Computed values

Formula & Space group & Theory & Remark & Result \\
\hline
orthorhombic CdCa2AsSb & Cmc21 & SevenNet-0 (machine-learned potential) & - & lowest optical phonon frequency at Γ (imaginary shown as negative) 37.81 1/cm \\
cubic AgV3 & Pm-3n & HSE06 & - & computed Eg 0.00 eV \\
monoclinic GaAgZnTe3 & Cm & LDA & - & atomic volume 28.8 Å³ per atom \\
tetragonal ordered Mg0.4Zn0.6O & I4/mmm & mBEEF & doubtful: it includes the strain energy of another functional's geometry & formation energy from the elements -2.07 eV atom⁻¹ \\